## non-crystalline In–Ga–Zn oxide with [In]:[Ga]:[Zn] = 10:1:1, H atom (of a hydroxyl; nearest O at 0.969 and 2.59 Å; its O has Zn at 2.09 Å (which has 5 O), In at 2.20 Å (6 O), In at 2.29 Å (5 O)) at interstitial H (charge -1; as a hydroxyl; nearest metals Zn at 2.5 Å, In at 2.6 Å, In at 2.8 Å, In at 2.9 Å and In at 3.3 Å)
LAK on r²SCAN geometries results
remark: such values missed their lab check, which had only other elements; a learned potential made the glass; it may ionize in a larger cell; metals trap two of the electrons, and in HSE06 such forms are almost never as stable as charge +1
quadrupole coupling C_Q of ²H: 0.292 MHz
field-gradient asymmetry η: 0.03

## a-InGaZnO4 at a low density of 5.53 g/cm³, H atom (neighbours Zn at 1.63 Å (which has 3 O), In at 1.89 Å (5 O); nearest O at 2.70 and 2.74 Å) at an O vacancy holding one H (charge -1; as H on metal; the missing O was bonded to 3 In and 1 Zn; nearest metals Zn at 2.1 Å, In at 2.3 Å, In at 2.5 Å, In at 2.5 Å and In at 2.8 Å)
HSE06 on r²SCAN geometries results
remark: such values missed their lab check, which had only other elements; a learned potential made the glass; it may ionize in a larger cell; metals trap two of the electrons, and in HSE06 such forms are almost never as stable as charge +1
quadrupole coupling C_Q of ²H: 0.078 MHz
field-gradient asymmetry η: 0.20